First-principles data

At the HSE06 on r2SCAN geometries level, an O atom (bonded to 3 Ga; 2.61 Å from the defect) at interstitial H (charge +1; as a hydroxyl; nearest metals Ga at 2.5 Å, Ga at 2.7 Å, Ga at 2.7 Å, In at 2.7 Å and Ga at 3.3 Å) in a-In-Ga-O (cation ratio In:Ga = 1:2) (remark: such values missed their lab check; a learned potential made the glass) shows a ¹⁷O NMR quadrupolar coupling parameter C_Q of 4.87 MHz.